First-principles data

rock-salt SnSe, -0.75% uniaxial strain parallel to [001] by DFT-PBEsol -> density 6.313 g/cm3, average nearest-neighbor distance 2.947 Å, min. Sn–1NN distance 2.947 Å, distance from tin to the furthest atom in its first coordination sphere 2.970 Å, average transverse strain 0.053 %; vs experiment: unstrained SnSe (Pnma): density 6.18 g/cm³ (theoretical (fully dense) density)
cubic SrVO3 in Pm-3m, spins alternating (111) planes by DFT-PBEsol -> density 5.595 g/cm3, average nearest-neighbor distance 2.064 Å
Hf2S3Se in P3m1 by rVV10 -> density 6.278 g/cm3, average nearest-neighbor distance 2.591 Å, unit cell dimension a 3.698 Å, cell parameter along the c axis 11.88 Å, average Hf-site bond length (6 nearest neighbors) 2.603 Å
ZrMnSn2 in Pmm2, spins alternating (100) planes by DFT-PBEsol -> density 7.838 g/cm3, average nearest-neighbor distance 2.863 Å
GaScO3 in P3m1 by PBE+D3(BJ) -> density 4.556 g/cm3, average nearest-neighbor distance 1.926 Å, unit cell dimension a 3.199 Å, cell parameter along the c axis 6.692 Å, average Ga-site bond length (4 nearest neighbors) 1.890 Å
Ga2PSb in P4/mmm by DFT-PBEsol -> density 6.047 g/cm3, average nearest-neighbor distance 2.705 Å, unit cell dimension a 3.851 Å, cell parameter along the c axis 5.409 Å, average Ga-site bond length (6 nearest neighbors) 2.717 Å
CaSnBi2 in P4/mmm by DFT-r2SCAN -> density 8.101 g/cm3, average nearest-neighbor distance 3.424 Å, unit cell dimension a 5.066 Å, cell parameter along the c axis 4.606 Å, average Bi-site bond length (12 nearest neighbors) 3.476 Å
WMo3 in C2/m, R-3m order by DFT-PBEsol -> density 12.72 g/cm3, average nearest-neighbor distance 2.710 Å